Q: What does GGA-PBEsol give for the (101) surface of Hf4InSn [P4/mcc] (4.3 Å film)?
A: The specific surface energy is 1.59 J/m².

Task: estimate the r²SCAN result for the O_C defect in Hf4AuZnC2 [P-6m2, hexagonal] (1 in 8) (remark: doubtful).
Answer: substitution energy E_sub -3.12 eV

Q: What does r²SCAN give for a ZrTi5C6(010) slab [C2/m, monoclinic] (13.9 Å film)?
A: The electron work function is 4.08 eV.

Q: What does SevenNet-0 (machine-learned potential) give for ScPd6Sn2 [P-62m, hexagonal]?
A: The VRH shear modulus G is 22.54 GPa, the VRH Young's modulus is 63.95 GPa, the elastic tensor component C11 is 187.1 GPa, the elastic tensor component C12 is 137.6 GPa, the elastic tensor component C13 is 108.6 GPa and the elastic tensor component C33 is 135.2 GPa.

Task: estimate the r²SCAN result for a (110)-oriented film of VMnAl2 (about 12 Å thick, with Ga for the outermost Al) (remark: doubtful).
Answer: magnetic moment per atom 0.19 Bohr magnetons per atom

Q: What does B1WC give for K2LiBO3 [P1, triclinic]?
A: The computed largest Eg near the Fermi energy is 5.217 eV and the computed HOMO-LUMO gap is 5.217 eV.

Task: estimate the r²SCAN result for a (001) film of ZrAgAl (about 11 Å thick (on the ordered crystal's own axes), with Au for the outermost Ag).
Answer: electron work function 3.96 eV

Q: What does GGA-PBEsol give for a RuCo2Ni(11-20) slab [P-6m2, hexagonal] (7.7 Å film)?
A: The computed electronic band gap is 0.00 eV.